formula & case & functional & remark & result \\
\hline
HCl adsorption on Ge(100)-2×1 with a single H on each atom of every dimer & molecular adsorbate, areal density 0.78 nm⁻² & RPA@PBEsol//r²SCAN+rVV10 & not checked against measurements & adsorption energy (negative if bound) -0.14 eV \\
wurtzite-structure Al$_{0.83}$Sc$_{0.17}$N with 2.08% of its cation sites occupied by Lu & zero external stress, random alloy modelled by one Al$_{39}$Sc$_8$LuN$_{48}$ SQS, no domain walls & LDA & not checked against measurements & elastic constant C11 337 GPa; elastic constant C12 150 GPa; elastic constant C13 132 GPa; elastic constant C33 264 GPa; elastic constant C44 101 GPa \\